Calculated properties

Q: What does r²SCAN give for ScMg₆S₈ (Fm3̄m)?
A: The electrons per atom (filled shells, Sc 3d) is 1.7, the electrons per atom (filled shells, S 3p) is 5.2 and the band centre from the Fermi level (filled shells, S 3p) is -1.93 eV.

Task: estimate the r²SCAN result for Zn₄AuLa (Cmcm).
Answer: electrons per atom (filled shells, La 5d) 3.0, band centre from the Fermi level (filled shells, La 5d) -2.11 eV, electrons per atom (filled shells, La 4f) 0.2, band centre from the Fermi level (filled shells, La 4f) -1.66 eV, electrons per atom (filled shells, Au 5d) 9.7 and band centre from the Fermi level (filled shells, Au 5d) -5.08 eV